Calculated properties

## TiWO5(100) surface (space group #31), film 3.8 angstroms in thickness
PET-OMat-S (machine-learned potential) results
surface energy σ: 0.43 J/m^2

## Zn4SO3 (space group #215)
DFT (PBE) results
compression modulus: 108 GPa